{"formula": "rhombohedral Sb2Te3", "sg": "R-3m", "case": "Pt_Sb", "xc": "r2SCAN+rVV10", "distance from the Pt atom to its nearest neighbour, Te (charge +1) [Å]": 2.73, "displacement of the Pt atom from the lattice site (charge +1) [Å]": 0.32, "distance from the Pt atom to its nearest neighbour, Te (charge -1) [Å]": 2.69, "displacement of the Pt atom from the lattice site (charge -1) [Å]": 0.16}
{"formula": "2H-MoTe2", "sg": "P63/mmc", "case": "Pt on Mo's site", "xc": "r2SCAN+rVV10", "distance from the Pt atom to its nearest neighbour, Te (charge +2) [Å]": 2.67, "displacement of the Pt atom from the lattice site (charge +2) [Å]": 0.29, "distance from the Pt atom to its nearest neighbour, Te (charge +1) [Å]": 2.67, "displacement of the Pt atom from the lattice site (charge +1) [Å]": 0.31}